When the (100) face of TaNa2CsS4 (space group I-42m, no. 121) (14.4 Å film) is calculated with r2SCAN meta-GGA, the valence band maximum below the vacuum level is 6.18 eV.